Relaxed structures from a DFT study of interstitial H near the interface of amorphous Al2O3 on amorphous Si3N4

They can include metastable forms and reference structures, such as a clean host or a free molecule. Learned potentials proposed many of the starting structures, and made any amorphous part.

A periodic cell (Al52HN72O78Si54, charge -1), relaxed in r2SCAN:
257
Lattice="11 0 0 0 11 0 0 0 22.616" pbc="T T T"
Si 5.848 1.147 0.193
N 6.657 2.683 0.185
Si 0.734 3.438 0.265
N 4.524 4.824 0.289
Si 0.864 6.292 0.332
N 0.127 10.331 0.355
N 10.743 2.029 0.455
O 0.024 4.895 0.568
O 0.054 7.648 0.615
Si 6.02 4.193 0.739
Si 10.136 9.006 0.682
Al 1.987 9.923 0.748
Al 8.785 2.392 0.95
N 2.282 3.271 0.936
O 8.624 0.592 1.095
Si 3.187 1.769 1.078
N 1.978 0.649 1.312
Si 3.183 4.657 1.347
N 2.233 6.078 1.283
Si 0.298 0.695 1.445
N 6.901 9.144 1.373
Si 3.341 7.361 1.452
N 8.745 6.093 1.665
N 6.096 0.598 1.785
N 2.504 8.726 2.04
Si 7.527 10.715 1.965
N 9.48 9.083 2.237
N 6.439 4.663 2.34
N 4.723 7.027 2.431
Si 5.878 8.377 2.543
N 4.069 1.901 2.553
Si 8.665 7.553 2.6
N 8.842 3.204 2.68
Si 8.151 4.785 2.659
Si 4.935 0.436 3.033
N 3.709 4.52 3.027
N 10.937 0.367 3.109
N 4.853 9.622 3.149
Si 5.132 5.477 3.187
N 7.122 7.534 3.377
Si 3.203 9.339 3.469
Si 9.712 10.197 3.571
N 8.1 10.833 3.63
Si 3.395 2.961 3.726
N 2.847 10.992 3.897
Si 1.334 0.877 4.03
N 1.708 2.542 3.979
N 9.568 7.272 3.991
N 0.398 4.96 4.106
Si 8.873 3.152 4.431
N 8.452 5.033 4.44
N 5.63 0.763 4.549
Si 10.191 5.87 4.653
Si 7.25 6.471 4.724
N 5.726 5.669 4.807
Si 7.234 0.478 4.968
Si 0.731 3.606 4.971
N 2.757 8.848 5.13
N 10.053 9.563 5.153
N 7.693 2.244 5.291
N 4.045 2.826 5.359
N 10.248 2.843 5.493
Si 9.384 8.013 5.533
Si 2.719 10.552 5.588
N 1.167 0.303 5.678
Si 4.911 1.425 5.903
N 7.691 7.508 5.998
N 10.3 6.73 6.182
N 7.222 10.347 6.34
Si 5.213 5.569 6.429
Si 10.889 10.471 6.357
N 1.512 3.771 6.514
Si 2.968 7.881 6.489
N 3.826 0.319 6.622
Si 3.183 3.481 6.696
N 4.651 7.285 6.718
Si 7.191 2.95 6.807
N 9.744 0.553 7.052
N 3.797 4.997 7.06
Si 7.22 8.7 7.084
N 6.065 1.683 7.192
Si 10.046 2.215 7.166
N 1.863 6.777 7.244
N 6.292 4.423 7.272
Si 0.179 6.544 7.563
N 0.461 9.481 7.632
Si 8.369 10.738 7.55
N 8.794 9.055 7.704
N 8.634 2.93 7.822
N 3.209 9.017 7.857
N 3.505 2.565 8.131
Si 0.886 3.965 8.135
Si 3.541 0.871 8.221
Si 4.579 8.034 8.249
Si 2.943 5.875 8.255
N 0.266 2.419 8.468
N 10.699 5.111 8.464
N 6.21 8.451 8.565
Si 10.176 8.906 8.628
Si 1.843 9.687 8.643
N 2.064 0.357 8.826
Si 6.277 1.159 8.835
Si 6.048 4.108 9.047
N 10.689 7.406 8.958
N 7.624 0.089 9.059
N 2.155 4.635 9.079
N 4.783 0.521 9.379
N 3.838 6.912 9.398
Si 8.304 3.295 9.48
N 6.716 2.596 9.586
Si 3.269 3.464 9.602
N 7.515 4.864 9.588
Si 1.193 1.572 9.675
Si 10.593 6.08 9.948
N 4.676 4.34 10.02
N 9.93 9.805 10.006
Si 6.213 8.477 10.303
N 1.62 9.182 10.28
Si 8.398 10.367 10.443
N 2.339 2.485 10.632
Al 3.083 8.149 10.71
N 9.367 3.122 10.814
N 4.715 9.136 10.84
Si 7.679 5.79 10.911
O 9.224 6.251 10.921
O 6.305 6.789 10.867
Si 4.6 10.88 10.947
N 0.278 0.872 10.959
Si 0.318 10.085 10.974
Al 4.582 5.837 11.06
O 0.735 5.978 11.06
N 7.492 9.083 11.222
Si 9.852 1.641 11.553
N 8.651 0.496 11.655
O 3.265 0.136 11.921
O 3.448 6.934 11.964
N 5.698 0.455 12.124
Al 2.662 1.785 12.305
Al 9.222 4.032 12.425
O 7.673 5.015 12.444
O 0.023 9.68 12.468
O 4.978 5.194 12.816
Al 0.94 5.837 12.764
Al 7.376 0.32 12.892
Al 7.317 8.47 13
O 4.007 2.79 13.051
O 9.846 2.366 13.173
O 10.558 4.758 13.23
O 1.985 4.465 13.325
Al 5.372 1.792 13.427
Al 4.761 10.271 13.403
Al 4.308 7.282 13.506
O 6.175 7.254 13.515
O 1.432 1.716 13.68
O 1.103 7.227 13.719
O 8.898 8.245 13.817
Al 9.948 9.704 13.752
O 7.112 1.807 13.91
Al 0.598 3.373 13.863
Al 3.681 4.421 13.917
Al 6.508 5.499 13.851
O 3.936 8.897 13.912
O 6.616 9.859 13.902
O 8.741 10.897 14.228
O 4.529 0.625 14.489
O 3.799 6.188 14.792
Al 8.803 1.702 14.852
Al 0.992 0.532 15.017
O 0.251 9.836 14.956
O 7.893 5.942 15.103
Al 0.873 8.173 15.083
O 5.986 4.276 15.164
Al 8.838 7.392 15.428
O 8.768 3.39 15.534
O 0.527 3.586 15.614
O 3.431 3.678 15.601
Al 7.441 10.233 15.58
O 10.484 1.242 15.67
O 2.366 0.115 16.006
O 10.537 7.344 16.026
Al 4.235 0.256 16.201
Al 7.498 4.54 16.216
O 2.213 8.294 16.208
Al 3.088 6.763 16.275
O 8.078 8.729 16.325
O 8.143 0.816 16.413
Al 4.961 3.455 16.511
O 5.992 10.634 16.481
Al 1.984 3.874 16.586
O 1.759 5.645 16.621
Al 10.113 3.483 16.696
O 4.884 1.75 16.897
Al 9.924 0.678 17.317
Al 6.619 1.285 17.32
Al 0.183 6.234 17.272
Al 2.229 9.787 17.285
O 6.823 3.157 17.359
O 9.822 5.102 17.406
O 6.8 5.631 17.589
O 3.898 10.172 17.634
O 4.136 6.775 17.68
O 9.681 2.357 17.989
O 0.595 0.45 18.087
O 1.591 3.095 18.054
O 4.545 4.136 18.112
O 9.515 10.095 18.065
Al 8.17 8.875 18.238
Al 5.828 6.91 18.269
O 6.318 8.556 18.286
O 1.327 9.081 18.583
Al 5.395 10.076 18.603
Al 6.334 4.258 18.775
O 8.947 7.353 18.815
O 6.71 0.35 18.85
O 0.906 6.381 18.884
Al 1.444 1.661 19.145
Al 3.626 6.129 19.298
Al 0.005 10.143 19.319
Al 9.127 5.659 19.404
Al 3.985 3.287 19.634
O 3.188 1.741 19.734
Al 9.669 2.861 19.71
O 7.889 4.415 19.67
O 10.408 4.493 19.844
O 5.333 6.083 19.869
Al 1.318 7.808 19.894
O 2.841 4.688 19.963
Al 1.058 5.004 20.146
O 3.111 7.638 20.058
O 7.936 9.351 20.092
O 5.688 3.314 20.181
O 4.532 10.114 20.158
Al 7.944 0.224 20.291
O 0.16 2.161 20.295
O 8.244 2.01 20.396
O 10.86 8.649 20.421
O 9.781 0.022 20.464
O 1.467 0.158 20.497
Al 9.198 8.13 20.606
Al 3.318 0.277 20.941
Al 7.308 3.348 21.142
O 9.085 6.422 21.102
Al 4.137 8.668 21.195
O 1.141 6.359 21.331
Al 0.02 0.755 21.464
H 1.106 3.706 21.45
O 5.924 8.057 21.462
O 6.751 0.049 21.782
Al 5.334 6.318 21.86
O 2.971 9.742 21.97
Al 7.064 9.225 22.149
O 8.823 3.763 22.284
O 6.837 5.297 22.25
O 8.869 8.769 22.281
N 4.188 1.238 22.386
Al 8.691 5.505 22.542
O 3.951 7.432 22.533

A periodic cell (Al52HN72O78Si54, charge +1), relaxed in HSE06:
257
Lattice="11 0 0 0 11 0 0 0 22.616" pbc="T T T"
Si 0.866 6.205 0.131
Si 5.824 1.125 0.218
N 6.583 2.678 0.224
O 0.089 4.749 0.226
N 4.518 4.849 0.261
N 10.736 1.92 0.413
N 0.141 10.245 0.447
O 0.019 7.535 0.503
Si 6.006 4.229 0.723
Si 10.138 8.896 0.708
N 2.264 3.237 0.777
Al 2.019 9.908 0.765
Si 3.131 1.762 1.012
Al 8.784 2.365 0.966
O 8.544 0.577 1.102
N 2.187 6.037 1.172
Si 3.14 4.631 1.262
N 1.991 0.624 1.411
Si 3.309 7.31 1.384
N 6.871 9.149 1.377
Si 0.303 0.662 1.513
N 8.779 6.024 1.653
N 5.978 0.56 1.826
N 2.507 8.679 2.016
Si 7.45 10.712 1.991
N 6.422 4.636 2.328
N 9.496 8.988 2.254
H 4.962 2.405 2.383
N 4.696 6.982 2.36
Si 5.875 8.309 2.515
N 4.071 1.935 2.56
Si 8.676 7.472 2.614
N 8.827 3.158 2.681
Si 8.147 4.738 2.657
N 3.681 4.487 2.957
Si 4.823 0.277 3.119
N 10.931 0.31 3.139
Si 5.109 5.464 3.158
N 4.857 9.505 3.201
N 7.103 7.436 3.317
Si 3.202 9.224 3.475
Si 9.683 10.13 3.577
N 8.076 10.794 3.625
Si 3.314 3.012 3.781
N 2.951 10.956 3.868
Si 1.364 0.816 4.018
N 1.68 2.498 3.96
N 9.501 7.21 4.04
N 0.366 4.919 4.127
Si 8.856 3.111 4.437
N 8.425 4.971 4.438
N 5.605 0.75 4.542
Si 10.158 5.822 4.691
Si 7.239 6.424 4.705
N 5.692 5.641 4.78
Si 7.215 0.455 4.973
Si 0.692 3.565 4.989
N 2.738 8.792 5.11
N 10.033 9.507 5.143
N 7.673 2.206 5.287
N 4.015 2.819 5.356
N 10.226 2.795 5.495
N 1.2 0.201 5.625
Si 9.333 7.978 5.585
Si 2.762 10.484 5.597
Si 4.899 1.418 5.906
N 7.63 7.485 5.974
N 10.253 6.683 6.209
N 7.21 10.321 6.329
Si 10.892 10.415 6.33
Si 5.195 5.536 6.415
N 1.49 3.72 6.515
Si 2.94 7.826 6.481
N 3.828 0.299 6.616
Si 3.159 3.455 6.717
N 4.622 7.246 6.702
Si 7.184 2.92 6.811
N 9.759 0.509 7.024
N 3.782 4.967 7.054
Si 7.184 8.677 7.072
N 6.053 1.656 7.177
Si 10.037 2.172 7.174
N 1.839 6.73 7.234
N 6.28 4.394 7.253
Si 8.379 10.7 7.526
Si 0.16 6.505 7.576
N 8.796 9 7.641
N 0.455 9.424 7.6
N 8.624 2.886 7.82
N 3.188 8.995 7.811
N 3.5 2.53 8.128
Si 0.869 3.927 8.146
Si 3.532 0.838 8.223
Si 4.557 8.009 8.226
Si 2.932 5.844 8.251
N 0.252 2.381 8.474
N 10.688 5.075 8.474
N 6.184 8.435 8.543
Si 10.167 8.866 8.602
Si 1.826 9.655 8.62
N 2.045 0.325 8.804
Si 6.269 1.119 8.816
N 7.622 0.053 9.029
Si 6.037 4.075 9.031
N 10.674 7.372 8.967
N 2.147 4.597 9.07
N 4.776 0.483 9.367
N 3.82 6.898 9.377
Si 8.289 3.255 9.481
N 6.7 2.56 9.562
Si 3.263 3.431 9.598
N 7.503 4.821 9.58
Si 1.186 1.535 9.68
N 9.919 9.806 9.949
N 4.664 4.321 9.998
Si 10.58 6.041 9.955
Si 6.193 8.446 10.283
N 1.607 9.152 10.251
Si 8.387 10.336 10.422
N 2.339 2.446 10.627
Al 3.071 8.127 10.694
N 9.347 3.079 10.818
O 6.298 6.758 10.835
N 4.702 9.111 10.829
Si 7.665 5.75 10.901
O 9.212 6.197 10.921
Si 0.299 10.048 10.944
Si 4.585 10.854 10.939
N 0.275 0.836 10.974
Al 4.573 5.816 11.042
O 0.716 5.922 11.065
N 7.476 9.058 11.188
Si 9.84 1.605 11.561
N 8.653 0.438 11.66
O 3.259 0.111 11.922
O 3.438 6.91 11.937
N 5.678 0.437 12.118
Al 2.65 1.761 12.311
Al 9.224 4.01 12.419
O 7.663 4.989 12.437
O 10.974 9.571 12.407
O 4.96 5.176 12.801
Al 0.936 5.804 12.765
Al 7.355 0.312 12.882
Al 7.295 8.472 12.969
O 3.985 2.771 13.084
O 9.812 2.331 13.176
O 1.984 4.448 13.349
O 10.562 4.712 13.256
Al 5.344 1.758 13.426
Al 4.74 10.243 13.388
O 6.158 7.249 13.468
Al 4.296 7.262 13.472
O 1.424 1.711 13.706
O 1.135 7.191 13.711
Al 9.927 9.727 13.702
Al 6.486 5.501 13.815
O 8.867 8.274 13.801
O 7.078 1.783 13.915
Al 0.625 3.369 13.912
Al 3.676 4.41 13.935
O 3.925 8.868 13.909
O 6.612 9.856 13.89
O 8.737 10.912 14.243
O 4.48 0.589 14.48
Al 8.794 1.716 14.829
O 3.813 6.173 14.778
O 0.269 9.865 14.875
Al 0.986 0.538 15.039
Al 0.873 8.201 15.014
O 7.851 5.977 15.085
O 5.95 4.287 15.152
Al 8.806 7.429 15.396
O 8.738 3.428 15.483
Al 7.459 10.266 15.552
O 10.493 1.26 15.706
O 0.543 3.573 15.688
O 3.379 3.687 15.659
O 10.516 7.398 15.954
O 2.321 0.134 16.104
Al 4.243 0.264 16.194
Al 7.458 4.576 16.178
Al 3.092 6.766 16.235
O 2.185 8.282 16.194
O 8.092 8.774 16.332
O 8.153 0.869 16.418
Al 4.942 3.466 16.495
O 6.02 10.684 16.455
Al 10.055 3.579 16.641
O 1.744 5.687 16.594
Al 1.965 3.936 16.685
O 4.877 1.764 16.879
Al 0.157 6.293 17.175
Al 9.895 0.813 17.348
Al 6.61 1.306 17.283
O 9.771 5.191 17.346
Al 2.311 9.722 17.255
O 6.817 3.19 17.352
O 6.789 5.672 17.572
O 3.96 10.116 17.584
O 4.136 6.823 17.652
O 9.581 2.492 17.957
O 4.55 4.157 18.089
O 9.529 10.201 18.062
Al 5.832 6.968 18.228
Al 8.183 8.956 18.217
O 1.488 3.428 18.313
O 6.346 8.605 18.305
O 0.46 0.808 18.372
O 1.307 9.272 18.586
Al 5.407 10.108 18.605
Al 6.306 4.314 18.733
O 6.7 0.388 18.836
O 0.793 6.44 18.799
O 8.952 7.448 18.825
Al 3.635 6.242 19.293
Al 10.941 10.28 19.266
Al 1.463 1.917 19.412
Al 9.172 5.767 19.361
Al 9.195 3.151 19.513
Al 4.004 3.385 19.64
O 7.902 4.462 19.606
O 3.253 1.805 19.689
O 10.327 4.467 19.768
O 5.341 6.175 19.845
Al 1.249 7.828 19.84
Al 1.084 4.81 19.898
O 2.929 4.803 19.967
O 3.058 7.745 19.988
O 7.981 9.445 20.097
O 4.507 10.18 20.143
O 5.687 3.429 20.192
Al 7.887 0.286 20.287
O 8.109 2.079 20.362
O 10.847 8.787 20.402
O 9.779 0.252 20.458
Al 9.198 8.178 20.598
O 1.411 0.547 20.719
Al 3.321 0.361 20.935
O 1.025 3.15 20.916
O 1.124 6.314 21.145
O 9.08 6.447 21.08
Al 7.209 3.391 21.211
Al 4.094 8.722 21.159
O 5.901 8.11 21.467
Al 10.932 0.513 21.69
O 6.724 0.067 21.795
Al 5.322 6.352 21.814
O 2.899 9.8 21.909
O 6.835 5.276 22.203
Al 7.058 9.245 22.168
O 8.769 3.721 22.287
O 8.87 8.785 22.282
N 4.174 1.237 22.394
Al 8.73 5.477 22.514
O 3.901 7.449 22.463
Si 0.762 3.266 22.558

A periodic cell (Al52HN72O78Si54, charge +1), relaxed in HSE06:
257
Lattice="11 0 0 0 11 0 0 0 22.616" pbc="T T T"
Si 0.926 6.252 0.124
Si 5.809 1.162 0.238
N 6.638 2.679 0.224
O 0.041 4.818 0.214
N 10.679 1.923 0.404
N 4.371 4.513 0.442
N 0.125 10.238 0.439
O 10.994 7.52 0.487
Si 10.128 8.904 0.719
Si 5.993 4.175 0.782
Al 2.01 9.913 0.759
N 2.136 3.23 0.908
Al 8.704 2.352 0.96
O 8.563 0.547 1.106
Si 3.133 1.773 1.114
N 2.213 6.049 1.175
N 1.948 0.623 1.343
Si 3.379 7.3 1.35
N 6.891 9.137 1.377
Si 0.276 0.662 1.516
Si 2.994 4.572 1.492
N 8.782 6.02 1.668
N 6.018 0.568 1.81
N 2.553 8.665 1.964
Si 7.458 10.704 2.003
N 6.395 4.665 2.343
N 9.508 8.973 2.268
N 4.717 6.958 2.356
Si 5.875 8.327 2.523
N 4.023 1.902 2.573
Si 8.669 7.471 2.628
N 8.794 3.155 2.674
Si 8.122 4.739 2.662
N 10.914 0.309 3.146
Si 4.842 0.385 3.073
N 3.619 4.515 3.103
Si 5.086 5.454 3.212
N 4.852 9.549 3.152
N 7.1 7.45 3.333
Si 3.209 9.245 3.453
Si 9.683 10.123 3.593
N 8.075 10.776 3.635
Si 3.362 2.918 3.784
N 2.881 10.926 3.877
Si 1.342 0.811 4.047
N 1.682 2.483 4.001
N 0.35 4.902 4.116
N 9.487 7.198 4.055
Si 8.845 3.104 4.44
N 8.412 4.963 4.441
N 5.6 0.717 4.554
Si 10.15 5.807 4.696
Si 7.244 6.427 4.717
N 5.699 5.645 4.806
Si 7.206 0.436 4.98
Si 0.698 3.555 4.991
N 2.754 8.767 5.1
N 10.028 9.495 5.158
N 7.671 2.189 5.294
N 4.029 2.782 5.382
N 10.219 2.795 5.5
Si 9.332 7.965 5.6
Si 2.74 10.463 5.59
N 1.181 0.195 5.658
Si 4.896 1.38 5.918
N 7.633 7.474 5.994
N 10.254 6.665 6.216
N 7.209 10.308 6.343
Si 5.197 5.521 6.436
Si 10.881 10.403 6.351
N 1.49 3.72 6.522
Si 2.945 7.811 6.479
N 3.815 0.267 6.622
Si 3.16 3.435 6.717
N 4.625 7.228 6.719
Si 7.177 2.899 6.816
N 9.75 0.5 7.04
N 3.782 4.949 7.066
Si 7.182 8.669 7.086
N 6.052 1.632 7.191
Si 10.033 2.164 7.176
N 1.84 6.718 7.241
N 6.279 4.374 7.264
Si 8.372 10.691 7.542
Si 0.161 6.491 7.583
N 0.447 9.408 7.616
N 8.79 8.992 7.663
N 8.619 2.872 7.826
N 3.183 8.973 7.821
N 3.491 2.512 8.136
Si 0.872 3.915 8.149
Si 3.524 0.819 8.222
Si 4.553 7.996 8.236
Si 2.93 5.829 8.256
N 0.25 2.369 8.479
N 10.689 5.061 8.483
N 6.178 8.429 8.556
Si 10.162 8.852 8.618
Si 1.823 9.639 8.625
N 2.042 0.308 8.816
Si 6.266 1.107 8.829
N 7.621 0.044 9.049
Si 6.034 4.059 9.039
N 10.667 7.356 8.976
N 2.145 4.586 9.082
N 4.77 0.47 9.373
N 3.82 6.883 9.39
Si 8.287 3.242 9.484
N 6.698 2.547 9.577
Si 3.261 3.417 9.602
N 7.501 4.809 9.584
Si 1.184 1.523 9.682
N 4.663 4.306 10.006
Si 10.584 6.024 9.961
N 9.92 9.789 9.97
Si 6.191 8.44 10.292
N 1.608 9.14 10.26
Si 8.39 10.326 10.436
N 2.338 2.432 10.633
Al 3.069 8.118 10.698
N 9.346 3.066 10.822
O 6.298 6.751 10.84
Si 7.662 5.74 10.902
O 9.218 6.162 10.935
N 4.702 9.103 10.851
Si 4.587 10.846 10.943
N 0.277 0.827 10.982
Al 4.566 5.811 11.036
Si 0.304 10.038 10.954
O 0.72 5.92 11.074
N 7.474 9.051 11.198
Si 9.845 1.598 11.569
N 8.667 0.419 11.684
O 3.434 6.906 11.947
O 3.269 0.099 11.95
N 5.682 0.44 12.118
Al 2.649 1.756 12.315
Al 9.232 4.02 12.409
O 7.66 4.981 12.44
O 10.997 9.564 12.424
O 4.962 5.175 12.798
Al 0.937 5.808 12.772
Al 7.353 0.314 12.891
Al 7.293 8.479 12.977
O 3.985 2.774 13.081
O 9.819 2.335 13.183
O 10.561 4.717 13.266
Al 5.349 1.766 13.416
O 1.981 4.45 13.354
Al 4.72 10.255 13.384
Al 4.299 7.271 13.471
O 6.158 7.253 13.472
O 1.427 1.716 13.711
O 1.141 7.187 13.731
Al 9.926 9.746 13.696
Al 6.488 5.505 13.802
O 8.87 8.291 13.806
O 7.08 1.792 13.917
Al 0.623 3.371 13.917
Al 3.674 4.414 13.922
O 3.93 8.872 13.93
O 6.613 9.864 13.9
O 8.739 10.924 14.261
O 4.486 0.603 14.482
Al 8.8 1.729 14.827
O 3.817 6.176 14.774
O 0.265 9.881 14.882
Al 0.989 0.548 15.042
Al 0.869 8.218 15.014
O 5.962 4.295 15.143
O 7.863 5.991 15.076
Al 8.812 7.444 15.397
O 8.747 3.442 15.485
Al 7.466 10.278 15.556
O 10.502 1.282 15.708
O 0.553 3.588 15.701
O 3.382 3.692 15.653
O 10.519 7.41 15.964
O 2.328 0.152 16.104
Al 4.253 0.285 16.194
Al 7.469 4.591 16.162
Al 3.095 6.787 16.22
O 2.181 8.297 16.197
O 8.097 8.784 16.343
O 8.166 0.889 16.428
Al 4.953 3.484 16.47
O 6.032 10.716 16.458
Al 10.058 3.593 16.643
O 1.761 5.702 16.612
Al 1.977 3.952 16.687
O 4.88 1.789 16.892
Al 0.169 6.305 17.179
Al 2.322 9.741 17.249
Al 9.906 0.831 17.345
Al 6.621 1.33 17.282
O 6.829 3.212 17.349
O 9.792 5.2 17.364
O 6.801 5.696 17.542
O 4.152 6.854 17.631
O 3.974 10.128 17.576
O 9.594 2.51 17.966
O 9.564 10.211 18.044
O 4.562 4.207 18.053
Al 5.856 7.016 18.157
Al 8.206 8.985 18.231
O 1.528 3.461 18.343
O 6.362 8.647 18.304
O 0.48 0.832 18.366
O 1.325 9.295 18.588
Al 5.413 10.145 18.608
Al 6.327 4.345 18.714
O 6.703 0.426 18.84
O 0.796 6.452 18.812
O 8.942 7.457 18.859
Al 3.671 6.262 19.274
Al 10.954 10.306 19.265
Al 1.473 1.921 19.421
Al 9.207 5.784 19.393
Al 9.193 3.171 19.517
Al 4.012 3.381 19.554
O 7.911 4.507 19.605
O 3.259 1.815 19.679
O 10.35 4.467 19.796
O 5.396 6.25 19.801
Al 1.268 7.859 19.822
Al 1.121 4.81 19.896
O 2.988 4.821 19.985
O 3.081 7.759 19.973
O 8.029 9.496 20.08
O 4.493 10.222 20.136
O 5.671 3.478 20.174
Al 7.887 0.34 20.288
O 9.79 0.307 20.436
O 8.093 2.135 20.378
O 10.863 8.805 20.4
Al 9.211 8.194 20.608
O 1.414 0.562 20.725
Al 3.323 0.391 20.969
O 1.062 3.188 20.963
O 1.181 6.329 21.148
O 9.139 6.446 21.123
Al 4.104 8.753 21.132
Al 7.208 3.495 21.228
O 5.962 8.257 21.382
Al 5.552 6.55 21.643
Al 10.928 0.52 21.696
O 6.726 0.113 21.788
O 2.906 9.776 21.91
H 4.082 4.145 22.161
O 6.624 5.228 22.171
Al 7.099 9.337 22.187
O 8.762 3.771 22.298
O 8.874 8.807 22.278
N 4.153 1.286 22.416
O 4.045 7.352 22.414
Si 0.72 3.255 22.591
Al 9.191 5.435 22.599
